Calculated properties

## Na5HCl4 in I4/mmm
G0W0+BSE results
lowest direct exciton binding energy: 1.478 eV
lowest bright exciton energy: 5.955 eV
589 nm refractive index with excitonic contributions included: 1.657